Computed values

Compound & Symmetry & Functional & Result \\
\hline
CaCu3Mn2Ru2O12 & C2/m & r²SCAN+U & site moments (Mn) 3.31 μB; site moments (Ru) -1.20 μB \\
La$_{4}$Ge$_{3}$Si & Pmm2, orthorhombic & r2SCAN meta-GGA & mean Bader basin volume (La) 25.7 Å³; mean Bader basin volume (Ge) 27.9 Å³; mean Bader basin volume (Si) 27.4 Å³ \\